Computed values

crystal, case, functional, remark, energy to move a solute from an interstitial site in bulk NiAl to the NiAl fracture surface (negative if bound) [eV]
interstitial C at the coincidence interface of NiAl(110) with Si-terminated 3C-SiC(111), "one solute atom per 1.16 nm², matched at 10:14 surface cells, rotated by 10.9°, SiC strained by 1.4% and -0.6%", r²SCAN, "not checked against measurements; an idealized interface, with no sites tried inside the SiC", -2.10